DFT results

monoclinic SnGeS$_{2}$Se$_{2}$ (Pm, no. 6) / r²SCAN+D3(BJ) / formation energy from the elements -0.35 eV atom⁻¹
rhombohedral Ga$_{2}$TeS (R$\bar{3}$m, no. 166) / PBEsol / volume 20.8 Å^3/atom
cubic GeSiO$_{4}$ (F$\bar{4}$3m, no. 216) / rigid-ion Morse (force field) (remark: without LO-TO splitting) / maximum zone-center phonon frequency (no LO-TO splitting) 1112 1/cm
Cu / PBE / bulk modulus B$_{0}$ 138 GPa; vs experimental value: bulk modulus = 140 GPa (cold-drawn)
rhombohedral Al$_{2}$AsSb (R3m, no. 160) / PET-OMat-S (machine-learned potential) / softest optical mode frequency at q = 0 (negative if unstable) 57.79 1/cm
rhombohedral ZnSiPAs (R3m, no. 160) / PET-MAD-S 1.6 (machine-learned potential) / volume 20.4 Å^3/atom
Mo2ReS5Se, atomically thin sheet, -0.8% in-plane biaxial strain / LDA (remark: doubtful) / DOS within ~0.2 eV of E$_{F}$ 0.564 states/eV per atom
Ti3Pd4NiSi8 (Pm) / RPBE (remark: doubtful: it includes the strain energy of another functional's geometry) / formation energy from the elements -0.42 eV atom⁻¹